First-principles data

Q: What does PET-OMat-S (machine-learned potential) give for CuLiSr2P2 in Pmm2 (m/n superlattice, m = 1, n = 1)?
A: The formation energy from the elements is -0.85 eV atom⁻¹.

Task: estimate the LDA result for ordered InBr0.5Cl0.5 in Pmmn (m/n superlattice, m = 2, n = 2) (remark: doubtful: it includes the strain energy of another functional's geometry).
Answer: formation energy from the elements -0.85 eV atom⁻¹

Q: What does HSE06 give for AgCuRu2Mg4 in P4/mmm (m/n superlattice, m = 3, n = 3)?
A: The formation energy from the elements is -0.07 eV atom⁻¹.

Q: What does optB86b-vdW give for LiRuSc2 in Fm-3m (remark: doubtful: it includes the strain energy of another functional's geometry)?
A: The formation energy from the elements is -0.34 eV atom⁻¹.

Task: estimate the r2SCAN result for Au3Ag3In2Sb2 in Pmm2 (m/n superlattice, m = 1, n = 1).
Answer: formation energy from the elements -0.03 eV atom⁻¹

Q: What does r2SCAN give for CsRbCd2SbBi in Pma2 (m/n superlattice, m = 2, n = 2)?
A: The formation energy from the elements is -0.47 eV atom⁻¹.

Q: What does r2SCAN give for Co6TiTa in I4mm (m/n superlattice, m = 1, n = 1) (remark: doubtful: it includes the strain energy of another functional's geometry)?
A: The formation energy from the elements is -0.11 eV atom⁻¹.

Q: What does r2SCAN+SOC give for CuV5 in P4/mmm (remark: doubtful: it includes the strain energy of another functional's geometry)?
A: The formation energy from the elements is 0.05 eV atom⁻¹.

Task: estimate the PET-MAD-S 1.6 (machine-learned potential) result for HfBiSb in P4/nmm (1 + 1 superlattice).
Answer: formation energy from the elements -0.20 eV atom⁻¹

Task: estimate the MS0 result for CaIrO3-type MgGeO3.
Answer: formation energy from the elements -2.18 eV atom⁻¹
In experiments on MgGeO3 (phase not stated), the formation enthalpy is -1208.3 kJ/mol (298 K).

Q: What does TM give for Ga4LaCa in F-43m (remark: doubtful: it includes the strain energy of another functional's geometry)?
A: The formation energy from the elements is -0.57 eV atom⁻¹.

Task: estimate the PET-OMat-S (machine-learned potential) result for BaSrNi6 in R-3m (2 + 2 superlattice).
Answer: formation energy from the elements -0.02 eV atom⁻¹

Task: estimate the BEEF-vdW result for Cu3Zn3Au2 in Pmmm (m/n superlattice, m = 1, n = 1).
Answer: formation energy from the elements -0.11 eV atom⁻¹

Q: What does r2SCAN give for BiKSTe in P21/m (remark: doubtful: it includes the strain energy of another functional's geometry)?
A: The formation energy from the elements is -0.81 eV atom⁻¹.

Task: estimate the WC result for FeCoYGe2 in I-4m2 (remark: doubtful: it includes the strain energy of another functional's geometry).
Answer: formation energy from the elements -0.60 eV atom⁻¹

Q: What does HSE06+D3(BJ) give for TaZrSTe3 in P3m1 (remark: doubtful: it includes the strain energy of another functional's geometry)?
A: The formation energy from the elements is -0.88 eV atom⁻¹.

Q: What does r2SCAN give for Pd2AlSn in Pmc21 (1 + 1 superlattice)?
A: The formation energy from the elements is -0.60 eV atom⁻¹.

Q: What does PET-MAD-S 1.6+D3(BJ) (machine-learned potential) give for IrTeF in P3m1?
A: The formation energy from the elements is -0.66 eV atom⁻¹.

Q: What does r2SCAN give for Pt5Pb in Cmmm?
A: The formation energy from the elements is -0.03 eV atom⁻¹.

Q: What does LDA give for Al2CuLiS4 in I-4 (remark: doubtful: it includes the strain energy of another functional's geometry)?
A: The formation energy from the elements is -1.18 eV atom⁻¹.

Task: estimate the HSE06 result for Nb2SnSiAs2 in P-4m2 (1 + 1 superlattice) (remark: doubtful: it includes the strain energy of another functional's geometry).
Answer: formation energy from the elements -0.42 eV atom⁻¹

Task: estimate the HSE06 result for Cu6PtPdMg4 in R-3m (m/n superlattice, m = 1, n = 1) (remark: doubtful: it includes the strain energy of another functional's geometry).
Answer: formation energy from the elements -0.36 eV atom⁻¹

Q: What does PET-OMat-S (machine-learned potential) give for MoNbCN in P-3m1 (m/n superlattice, m = 2, n = 2)?
A: The formation energy from the elements is -0.47 eV atom⁻¹.

Task: estimate the HSE06 result for CuRu2Hf in P4/mmm (remark: doubtful: it includes the strain energy of another functional's geometry).
Answer: formation energy from the elements -0.26 eV atom⁻¹